Simulation summary

| Crystal | Case | Theory | Remark | Adsorption-induced change in cell dipole moment, positive with the positive end outward [e Å] | ZPE correction to E_ads [eV] | Harmonic ΔS of adsorption at 250 °C and 1 bar [J/(mol K)] |
|---|---|---|---|---|---|---|
| a-HfO2 (6.7 OH/nm²) after dissociative adsorption of WCl5 into WCl4* and Cl* | H2 adsorbed, 1.19 nm² supercell | r2SCAN+rVV10 | one patch of a glass that a learned potential made | 0.03 | 0.06 | -78 |
| amorphous WO3 with 4.1 OH per nm² (a model of tungsten's native oxide), carrying the product of O-H* + Ru(acac)3 → O-Ru(acac)2* + Hacac | H2 adsorbed, 1.46 nm² supercell | r2SCAN+rVV10 | one patch of a glass that a learned potential made; the precursor's own reaction is doubtful | 0.07 | 0.06 | -81 |